Computed values

1. Ga5Al2PAs6 in I-4m2, #119, Sn_As defect (site 2 of 3), substituted fraction x = 1/12: hybrid DFT (HSE06) (remark: doubtful: the cell isn't fully relaxed) energy of substitution 1.95 eV
2. ordered W0.4Mo0.6Se2, S_Se defect (site 2 of 5) in a sheet, substituted fraction x = 1/20: DFT (r2SCAN) (remark: doubtful) CBM depth below vacuum 3.97 eV